Simulation summary

CrSb2F in I4/mmm, #139 by r²SCAN -> volume 18 Å³/atom
HfTi2InC in P4/mmm by r²SCAN -> volume 16 Å³/atom
C20H15NS in P21 by r2SCAN+rVV10 -> volume 10 Å³/atom
PdCu2Au in I4/mmm, #139 by r²SCAN -> volume 14 Å³/atom